formula & space group & method & remark & λ$_{ep}$ & electron MFP at 300 K [nm] \\
\hline
NbSnK$_{2}$O$_{6}$ & Fm$\bar{3}$m & DFT (PBEsol) & doubtful & 0.115 & 7.637 \\